Computed values

With rigid-ion Morse (force field), we obtain for the (001) surface of MgZnO2 in I41/amd (10.6 Å film) a surface energy γ of 1.06 J/m².
With WC, we obtain for a (001)-oriented surface of marcasite-type ruthenium dinitride (5.3 Å thick film) a surface energy γ of 1.86 J/m².
Calculations on the (100) surface of CaRh2GaSi in I4mm (6.2 Å film) with r2SCAN+D3(BJ) yield a surface energy γ of 1.99 J/m².
Calculations on a (0001)-oriented surface of Ti2V4W3 in P-3m1 (8.0 Å thick film) with HSEsol (remark: doubtful: it includes the strain energy of another functional's geometry) yield a surface energy γ of 3.19 J/m².
With r2SCAN+rVV10, we obtain for a (100)-oriented surface of CaZn2GaAl in Imm2 (12.2 Å thick film) (remark: doubtful: it includes the strain energy of another functional's geometry) a surface energy γ of 1.30 J/m².
With BEEF-vdW, we obtain for a (101)-oriented surface of RhSn2 in I4/mcm (4.2 Å thick film) (remark: doubtful: it includes the strain energy of another functional's geometry) a surface energy γ of 0.80 J/m².
With AM05, we obtain for a (010)-oriented surface of CoGa2 in Fddd (8.7 Å thick film) (remark: doubtful: it includes the strain energy of another functional's geometry) a surface energy γ of 1.55 J/m².
With DFT-PBEsol, we obtain for a (010)-oriented surface of CoAl2Si2 in C2/m (7.3 Å thick film) a surface energy γ of 1.49 J/m².
With DFT-r2SCAN, we obtain for a (001)-oriented surface of V3Cr2 in I4/mmm (21.8 Å thick film) a surface energy γ of 2.76 J/m².
Calculations on a (10-10)-oriented surface of PtTe in P63/mmc (7.3 Å thick film) with PET-OMat-S (machine-learned potential) yield a surface energy γ of 0.27 J/m².
With optB86b-vdW, we obtain for a (100)-oriented surface of LaScTiIr2 in I-4m2 (6.4 Å thick film) (remark: doubtful: it includes the strain energy of another functional's geometry) a surface energy γ of 1.66 J/m².
Calculations on a (10-10)-oriented surface of Ru3Ir2Co in P-3m1 (9.2 Å thick film) with r2SCAN+rVV10 (remark: doubtful: it includes the strain energy of another functional's geometry) yield a surface energy γ of 3.35 J/m².